KCu(CO3)2 (space group No. 148) by r²SCAN shifted to the HSE06 gap => direct optical absorption coefficient α at λ = 589 nm 6.5 per μm